near-interfacial C_i defect in the SiO2-on-4H-SiC(1-100) structure, a-SiO2, 1.2 Å from interface 2, bonding 1 C + 3 Si (charge +2) / 4 Si (charge -2)
functional: HISS
remark: one site in one model; one charge is only metastable; includes a wider rearrangement of the stack; the defect moves or rebonds away from this site; the same calculation in HSE06 missed its lab check
position of the -1/-2 charge transition level relative to the valence-band maximum of 4H-SiC: 3.74 eV

an extra B atom in amorphous WSi2, in one cell, at the highest saddle of the easiest endless path, with nearby atoms Si 2.07, Si 2.10, Si 2.11, Si 2.16, W 2.18 Å away, without zero-point energy
functional: PBEsol on rescaled r2SCAN geometries
remark: not checked against measurements; a site's energy may be too low, if the glass itself settled; for H in metallic glasses such barriers are mostly above the measured ones; a learned potential made the glass
diffusion barrier: 1.63 eV

SiGe (F-43m) at a substitutional Se doping level of 7.3×10²⁰ cm⁻³ (Ge-site dopant fraction x = 3.12%), atomically ordered alloy, neutral dopants on a regular lattice, r2SCAN cell of the dopant-free crystal, SOC off
functional: HSE06 on r2SCAN geometries
remark: not checked against measurements; its carriers are neither clearly free nor bound
calculated doped-supercell band gap (filled to empty bands, sampled k-points): 0.034 eV

reaction Co(iPr-amd)2(g) + 2 SiH4(g) → CoSi2(s) + 2 CH3CH(CH3)NCCH2(g) + 2 CH3CN(g) + C2H4(g) + 7 H2(g), iPr-amd: N,N'-diisopropylacetamidinate
functional: r2SCAN+rVV10//rev-vdW-DF2
remark: this method missed its lab check, putting depositions too far uphill
ZPE-uncorrected reaction energy (electronic energies only): 5.87 eV
thermodynamic driving force as ΔG of reaction at 200 °C, each gas at 1 bar: -1.51 eV
thermodynamic driving force as ΔG of reaction at 300 °C, each gas at 1 bar: -2.81 eV
thermodynamic driving force as ΔG of reaction at 400 °C, each gas at 1 bar: -4.12 eV

amorphous SiO2 with 4.1 OH per nm², band of the antisymmetric C-H stretch of CH3 bonded to C (4 modes per cell) at the reacting site after the step O-H* + SiMe3(NEt2) → O-SiMe2(NEt2)* + CH4, 1.5 nm² cell
functional: r2SCAN+rVV10
remark: one small patch, and a learned potential made the glass; the product may have lower forms
average length of the stretching bonds: 1.092 angstrom
longitudinal Cartesian force constant between the bonded atoms: 30.0 eV/Å²

zincblende Si0.5Ge0.5, pair made of the silicon vacancy and a hydrogen interstitial, ordered alloy, total magnetic moment 2 μB for q = -1 and 1 μB for q = -2
functional: HSE06
remark: the spin is unsure; from an extrapolated curve; such barriers missed their lab check, and real ones can be far lower
classical barrier to electron trapping by the defect in charge state -1, from configuration-coordinate curves: 0.02 eV
Eb,p (classical, CC diagram, q = -2 before capture): 1.18 eV

bare (111)-oriented nickel surface, adsorbed product of the step Ti(NMe2)4 → Ti(NMe2)3* + NMe2*, at a coverage of 1.20/nm²
functional: r2SCAN on r2SCAN+rVV10 geometries
remark: the product may have lower forms
work function (WF) of the surface with the adsorbed species: 3.24 eV

adsorbed CH2OH on Al-terminated NiAl(100)
functional: RPBE//rev-vdW-DF2
remark: the same calculation in rev-vdW-DF2 missed its lab check
formation energy relative to CH4(g), H2O(g) and H2(g): 0.73 eV

tetragonal SnO2 (stannic oxide) in P42/mnm, #136, rutile-type, (010)[001] shear, all other stress components relaxed
functional: RPBE
true shear stress at a shear strain of 21%: 13.7 GPa
true shear stress at a shear strain of 24.5%: 15.0 GPa
true shear stress at a shear strain of 28%: 16.1 GPa
true shear stress at a shear strain of 31.5%: 16.9 GPa
true shear stress at a shear strain of 35%: 17.5 GPa
true shear stress at a shear strain of 38.5%: 17.7 GPa

homogeneous gas reaction in which RhCl(PF3) oxidatively adds SiH2Cl2 to afford Rh(SiH2Cl)Cl2(PF3)
functional: ωB97M-V//ωB97X-D3(BJ)
remark: this method missed its lab check on transition metals' reaction enthalpies
Gibbs free energy of the products relative to the reactants at 200 °C and 1 bar: -2.3 kJ/mol
Gibbs free energy of the products relative to the reactants at 300 °C and 1 bar: 16.9 kJ/mol
Gibbs free energy of the products relative to the reactants at 400 °C and 1 bar: 36.0 kJ/mol

diamond cubic silicon in Fd-3m, #227, pair made of a substitutional boron impurity and a substitutional tellurium impurity, net spin moment: 0 μB for charge +1, 1 μB for charge 0
functional: r2SCAN
remark: depends on the cell's size
ΔQ (+1/0): 0.34 amu^½ Å
ΔR_max between charge states +1 and 0: 0.03 angstrom

wurtzite GaN in P63mc, B on Ga's site next to Li on Ga's site, charge -1, spin 1/2, about C1 symmetry, nucleus: B with 4 N at 1.61 to 1.66 Å, part of the defect, 1.61 Å from the atom with the most spin
functional: HSE06
CQ(¹¹B): 0.23 MHz
asymmetry of the EFG tensor: 0.84
N↑ − N↓ in the atom's Voronoi cell: -0.012 electrons
integrated s spin density inside the atomic PAW sphere: -0.005 electrons
p-orbital spin population in the atom's PAW sphere: -0.015 electrons